| formula | space group | system | theory | remark | result | expt. |
|---|---|---|---|---|---|---|
| Ni2ScB2C | I4/mmm | (100) slab, 5.0 Å film | HSE06 hybrid DFT | doubtful: it includes the strain energy of another functional's geometry | E_surf 2.48 J/m² | - |
| NiPtTi2Ge2 | P-4m2 | neutral nickel vacancy defect, 24-atom cell | r2SCAN meta-GGA | - | average nearest-neighbor outward relaxation at the defect site -0.068 Å; displacement d_max of the most displaced host atom 0.158 Å | - |
| Hf3RhCo2 | P4/mmm | - | HSE06 hybrid DFT | - | theoretical electronic band gap 0.00 eV | - |
| Sn2IrLa6 | P-62m | (10-10) slab, 22.0 Å film | r²SCAN+SOC | doubtful: it includes the strain energy of another functional's geometry | E_surf 0.78 J/m² | - |
| Bi2Te2Se | P21/m | - | HSE06 hybrid DFT | - | theoretical minimum direct energy gap 0.917 eV | Bi2Te2Se (R-3m): band gap = 0.3 eV (n-type) |
| Cr3Si-type AlNb3 | - | silver on the niobium site, 1 in 24 | r²SCAN+SOC | - | density of states within about 0.4 eV of the Fermi energy 0.974 states/eV per atom | - |
| Ni2PtCo2 | - | (110) film, about 7 Å thick (on the ordered crystal's own axes), with Al for the outermost Pt | HSE06 hybrid DFT | - | theoretical electronic band gap 0.00 eV | - |
| AuScBaTe3 | Cmcm | (110) slab, 4.2 Å film | HSE06 hybrid DFT | doubtful: the cells may differ in a second way, such as a distortion that only some of them made, so their differences needn't come from the stated change | theoretical electronic band gap 1.26 eV | - |
| AlCo2Ir | P4/mmm | (110) slab, 9.2 Å film | HSE06 hybrid DFT | - | density of states within about 0.2 eV of the Fermi energy 0.256 states/eV per atom; spin polarization near EF -13.54 %; largest local spin magnetic moment μ_spin 1.915 Bohr magnetons | - |
| Ta | P6_3/mmc | (0001) slab, 9.3 Å film | r²SCAN+D3(BJ)+SOC | - | density of states within about 0.2 eV of the Fermi energy 1.181 states/eV per atom | - |
| TiMnTe4 | P-3m1 | neutral Ti vacancy, 24-atom cell | HISS | - | total spin moment ms of the cell 11.33 Bohr magnetons; largest local spin magnetic moment μ_spin 4.131 Bohr magnetons | - |
| ScPdAg | Cmcm | (001) surface, 10.7 Å film | r2SCAN meta-GGA | - | density of states within about 0.2 eV of the Fermi energy 0.577 states/eV per atom | - |